Ga1 In2 N3 (P3m1), nitrogen-site carbon (site 6 of 6), site fraction 1/18 | DFT (LDA) | unit-cell parameter a: 3.385 angstrom | length of lattice vector c: 16.71 angstrom | mean distance between the dopant and its 4 nearest neighbours: 2.067 angstrom | atomic volume change ΔΩ/Ω_0: 0.487 %
Ag3 Au1(11-20) surface (R-3m), 7.4 Å slab | PET-OMat-S (machine-learned potential) | specific surface energy: 0.86 J m-2